{"compound": "chalcopyrite CuBSe2", "method": "MS1", "volume [Å³/atom]": 16.8}
{"compound": "InScN2", "space_group": "P3m1", "method": "DFT (PBEsol)", "volume [Å³/atom]": 14.8}